Simulation summary

We ran hybrid DFT (HSE06) on S on O's site next to Zr on Si's site in alpha-quartz SiO2 [P3221] (in its lowest form at each charge) (remark: depends on the cell's size; not checked against measurements) and found that its min eig(Pij), elastic dipole tensor, q = +2, EF − E_VBM = 0 (positive for expansion) is -14.2 eV, its intermediate principal value of the force dipole tensor (elastic dipole, positive for dilation of the crystal) in the +2 charge state, EF at the valence band top is 2.2 eV and its P1 in the +2 charge state for EF = Ev (elastic dipole principal values ordered P1 ≥ P2 ≥ P3, positive for dilatation of the crystal) is 18.6 eV.

When Ti on Hf's site next to interstitial H in HfSiO4 [I41/amd] (in its lowest form at each charge) is calculated with DFT (r2SCAN) (remark: the pair may not be bound; the supercell may bias an open shell's anisotropy; not checked against measurements), the min eig(Pij), elastic dipole tensor, q = -2, EF − E_VBM = 0 (positive for expansion) is -2.4 eV, the intermediate principal value of the force dipole tensor (elastic dipole, positive for dilation of the crystal) in the -2 charge state, EF at the valence band top is 4.4 eV and the P1 in the -2 charge state for EF = Ev (elastic dipole principal values ordered P1 ≥ P2 ≥ P3, positive for dilatation of the crystal) is 13.8 eV.

We ran DD-r²SCAN on a pair made of a substitutional B impurity at the Ga site and a Ga interstitial in wurtzite gallium nitride (most stable geometry for each charge state) (remark: not checked against measurements) and found that its lowest eigenvalue of the elastic dipole tensor in charge state 0 (positive for lattice expansion) is 16.8 eV, its middle principal value of the elastic dipole tensor Pij at q = 0 (positive = expands the crystal) is 19.5 eV and its largest eigenvalue of the defect force-dipole tensor at charge 0 (positive when the defect expands the lattice) is 24.3 eV.

When Ru at an interstitial site in hexagonal germanium dioxide (at the global minimum of its migration energy profile) is calculated with DFT (r2SCAN) (remark: the supercell may bias an open shell's anisotropy; not checked against measurements), the min eig(Pij), elastic dipole tensor, q = +1, EF − E_VBM = 0 (positive for expansion) is -0.9 eV, the intermediate principal value of the force dipole tensor (elastic dipole, positive for dilation of the crystal) in the +1 charge state, EF at the valence band top is 2.9 eV and the P1 in the +1 charge state for EF = Ev (elastic dipole principal values ordered P1 ≥ P2 ≥ P3, positive for dilatation of the crystal) is 7.3 eV.

When a pair made of a substitutional Si impurity at the Zr site and a substitutional Si impurity at the Zr site in m-zirconia (most stable geometry for each charge state) is calculated with DD-r²SCAN (remark: not checked against measurements), the lowest eigenvalue of the elastic dipole tensor in charge state 0 (positive for lattice expansion) is -26.6 eV, the middle principal value of the elastic dipole tensor Pij at q = 0 (positive = expands the crystal) is -12.1 eV and the largest eigenvalue of the defect force-dipole tensor at charge 0 (positive when the defect expands the lattice) is 3.2 eV.

When a pair made of a substitutional Cl impurity at the O site and a substitutional Hf impurity at the Al site in alpha-alumina (most stable geometry for each charge state) is calculated with DD-r²SCAN (remark: the supercell may bias an open shell's anisotropy; not checked against measurements), the min eig(Pij), elastic dipole tensor, q = +1, EF − E_VBM = 0 (positive for expansion) is 29.4 eV, the intermediate principal value of the force dipole tensor (elastic dipole, positive for dilation of the crystal) in the +1 charge state, EF at the valence band top is 38.9 eV and the P1 in the +1 charge state for EF = Ev (elastic dipole principal values ordered P1 ≥ P2 ≥ P3, positive for dilatation of the crystal) is 44.9 eV.

When a pair made of a substitutional N impurity at the O site and a substitutional Zn impurity at the In site in bixbyite indium oxide (most stable geometry for each charge state) is calculated with DD-r²SCAN (remark: not checked against measurements), the min eig(Pij), elastic dipole tensor, q = +4, EF − E_VBM = 0 (positive for expansion) is 14.8 eV, the intermediate principal value of the force dipole tensor (elastic dipole, positive for dilation of the crystal) in the +4 charge state, EF at the valence band top is 18.3 eV and the P1 in the +4 charge state for EF = Ev (elastic dipole principal values ordered P1 ≥ P2 ≥ P3, positive for dilatation of the crystal) is 21.0 eV.

We ran DD-r²SCAN on a pair made of a substitutional Lu impurity at the Hf site and a substitutional Sn impurity at the Hf site in m-hafnium oxide (most stable geometry for each charge state) (remark: the supercell may bias an open shell's anisotropy; not checked against measurements) and found that its min eig(Pij), elastic dipole tensor, q = +1, EF − E_VBM = 0 (positive for expansion) is 1.9 eV, its intermediate principal value of the force dipole tensor (elastic dipole, positive for dilation of the crystal) in the +1 charge state, EF at the valence band top is 14.0 eV and its P1 in the +1 charge state for EF = Ev (elastic dipole principal values ordered P1 ≥ P2 ≥ P3, positive for dilatation of the crystal) is 16.2 eV.

When a pair made of a substitutional C impurity at the O site and a substitutional Fe impurity at the Ga site in β-gallium oxide (most stable geometry for each charge state) is calculated with DD-r²SCAN (remark: the supercell may bias an open shell's anisotropy; not checked against measurements), the min eig(Pij), elastic dipole tensor, q = +1, EF − E_VBM = 0 (positive for expansion) is -3.9 eV, the intermediate principal value of the force dipole tensor (elastic dipole, positive for dilation of the crystal) in the +1 charge state, EF at the valence band top is 10.9 eV and the P1 in the +1 charge state for EF = Ev (elastic dipole principal values ordered P1 ≥ P2 ≥ P3, positive for dilatation of the crystal) is 13.2 eV.

We ran DFT (r2SCAN) on Cd on Ga's site next to Mg on Ga's site in zinc-blende GaP [F-43m] (in its lowest form at each charge) (remark: the pair may not be bound; not checked against measurements) and found that its min eig(Pij), elastic dipole tensor, q = -2, EF − E_VBM = 0 (positive for expansion) is 8.1 eV, its intermediate principal value of the force dipole tensor (elastic dipole, positive for dilation of the crystal) in the -2 charge state, EF at the valence band top is 9.1 eV and its P1 in the -2 charge state for EF = Ev (elastic dipole principal values ordered P1 ≥ P2 ≥ P3, positive for dilatation of the crystal) is 9.8 eV.

When a pair made of Zn at a substitutional site and Zn at a substitutional site in diamond cubic silicon [Fd-3m, cubic] (most stable geometry for each charge state) is calculated with hybrid DFT (HSE06) (remark: the spin is unsure), the lowest eigenvalue of the elastic dipole tensor in charge state 0 (positive for lattice expansion) is -2.2 eV, the middle principal value of the elastic dipole tensor Pij at q = 0 (positive = expands the crystal) is 7.4 eV and the largest eigenvalue of the defect force-dipole tensor at charge 0 (positive when the defect expands the lattice) is 7.4 eV.

When a pair made of a substitutional Ga impurity at the Hf site and a substitutional N impurity at the O site in ordered Hf0.5Zr0.5O2 [Pc, monoclinic] (ordered phase of the alloy, minimum-energy defect configuration at each q) is calculated with DFT (r2SCAN) (remark: not checked against measurements), the min eig(Pij), elastic dipole tensor, q = -2, EF − E_VBM = 0 (positive for expansion) is -1.9 eV, the intermediate principal value of the force dipole tensor (elastic dipole, positive for dilation of the crystal) in the -2 charge state, EF at the valence band top is 4.2 eV and the P1 in the -2 charge state for EF = Ev (elastic dipole principal values ordered P1 ≥ P2 ≥ P3, positive for dilatation of the crystal) is 9.8 eV.

When a pair made of a substitutional C impurity at the B site and a substitutional O impurity at the N site in cubic boron nitride (most stable geometry for each charge state) is calculated with DD-r²SCAN (remark: not checked against measurements), the lowest eigenvalue of the elastic dipole tensor in charge state 0 (positive for lattice expansion) is -6.1 eV, the middle principal value of the elastic dipole tensor Pij at q = 0 (positive = expands the crystal) is -6.1 eV and the largest eigenvalue of the defect force-dipole tensor at charge 0 (positive when the defect expands the lattice) is 24.5 eV.

We ran DFT (r2SCAN) on a pair made of As at a substitutional site and Be at a substitutional site in carbon [Fd-3m, cubic] (most stable geometry for each charge state) and found that its min eig(Pij), elastic dipole tensor, q = -1, EF − E_VBM = 0 (positive for expansion) is 35.7 eV, its intermediate principal value of the force dipole tensor (elastic dipole, positive for dilation of the crystal) in the -1 charge state, EF at the valence band top is 41.7 eV and its P1 in the -1 charge state for EF = Ev (elastic dipole principal values ordered P1 ≥ P2 ≥ P3, positive for dilatation of the crystal) is 41.7 eV.

When Ga on Al's site next to Si on Al's site in wurtzite AlN [P63mc] (in its lowest form at each charge) is calculated with DD-r²SCAN (remark: not checked against measurements), the min eig(Pij), elastic dipole tensor, q = -1, EF − E_VBM = 0 (positive for expansion) is 2.9 eV, the intermediate principal value of the force dipole tensor (elastic dipole, positive for dilation of the crystal) in the -1 charge state, EF at the valence band top is 8.0 eV and the P1 in the -1 charge state for EF = Ev (elastic dipole principal values ordered P1 ≥ P2 ≥ P3, positive for dilatation of the crystal) is 14.0 eV.

When a pair made of a substitutional As impurity at the Si site and a substitutional Ga impurity at the Si site in 4H-silicon carbide (most stable geometry for each charge state) is calculated with DD-r²SCAN (remark: not checked against measurements), the lowest eigenvalue of the elastic dipole tensor in charge state 0 (positive for lattice expansion) is 8.7 eV, the middle principal value of the elastic dipole tensor Pij at q = 0 (positive = expands the crystal) is 9.0 eV and the largest eigenvalue of the defect force-dipole tensor at charge 0 (positive when the defect expands the lattice) is 9.0 eV.